First-principles data

## w-aluminum nitride, substitutional C on the N site paired with substitutional Ca on the Al site (C(N)–Ca(Al)), charge -1, spin 1/2, about C3v symmetry, nucleus: Al with 4 N at 1.90 to 1.93 Å, 2.67 Å from the atom with the most spin
DFT-HSE06 results
remark: the isotropic part lacks core polarization
aluminum-27 A-tensor principal value closest to zero: -10.4 MHz
intermediate-magnitude principal component of A(²⁷Al): -13.5 MHz
largest-magnitude principal value of the ²⁷Al hyperfine tensor: -13.5 MHz